First-principles data

When GeSi7 (Pmm2) is calculated with AM05, the mean atomic volume is 20.4 Å³ per atom.